DFT results

compound; space group; system; functional; remark; result
C (carbon); P6₃/mmc; mode I cleavage on (0001), layered graphitic form, cut through a 3.33 Å gap between planes of atoms; rev-vdW-DF2 on rescaled r2SCAN+rVV10 geometries; not checked against measurements; "relaxed cleavage energy (sum over both faces, 1×1 cell) 0.382 J/m^2; rigid W_sep (both faces together, unrelaxed) 0.382 J/m^2; peak traction for rigid separation, estimated at the r2SCAN+rVV10 peak opening 2.29 GPa"
NiAl; Pm-3m; cleavage on the (110) plane, cut between atomic planes 2.02 Å apart, with Ni and Al outermost on both sides; PBEsol on rescaled r2SCAN geometries; not checked against measurements; "relaxed cleavage energy (sum over both faces, 1×1 cell) 3.63 J/m^2; rigid W_sep (both faces together, unrelaxed) 3.80 J/m^2; peak cohesive stress in unrelaxed cleavage, approximated by the stress at r2SCAN's peak-stress opening 26.8 GPa"